## NaBaCdBi in No. 129
GGA-PBEsol results
remark: without LO-TO splitting
highest zone-center phonon frequency: 137 cm⁻¹

## Nb4MnCrB4 in P4/m
MACE-MPA-0 (machine-learned potential) results
remark: without LO-TO splitting
highest zone-center phonon frequency: 674 cm⁻¹

## TaCu3 in Fm-3m
HSE results
remark: without LO-TO splitting
highest zone-center phonon frequency: 219 cm⁻¹

## V$_{11}$Cu in No. 71
GGA-PBEsol results
remark: without LO-TO splitting
highest zone-center phonon frequency: 301 cm⁻¹

## PdFe in Pm-3m, on the lattice of CoFe
optB86b-vdW results
remark: without LO-TO splitting
highest zone-center phonon frequency: 274 cm⁻¹

## Sn8GaN4 in I4/m
MACE-MPA-0 (machine-learned potential) results
remark: without LO-TO splitting
highest zone-center phonon frequency: 474 cm⁻¹

## La2YAlO6 in I4/m
MACE-MPA-0 (machine-learned potential) results
remark: without LO-TO splitting
highest zone-center phonon frequency: 707 cm⁻¹

## BaMgAg$_{2}$Au$_{3}$ in No. 5
GGA-PBEsol results
remark: without LO-TO splitting
highest zone-center phonon frequency: 258 cm⁻¹

## Sr2Au3AlGe4 in P-4m2
SevenNet-0 (machine-learned potential) results
remark: without LO-TO splitting
highest zone-center phonon frequency: 226 cm⁻¹

## ZrIrSb in No. 189
GGA-PBEsol results
remark: without LO-TO splitting
highest zone-center phonon frequency: 218 cm⁻¹

## Ga$_{5}$Al$_{3}$Se$_{7}$S in No. 156
PET-OMat-S+D3(BJ) (machine-learned potential) results
remark: without LO-TO splitting
highest zone-center phonon frequency: 411 cm⁻¹

## NpPt in No. 63, (001)-plane biaxial strain: +3%
PET-OMat-S (machine-learned potential) results
remark: without LO-TO splitting
highest zone-center phonon frequency: 120 cm⁻¹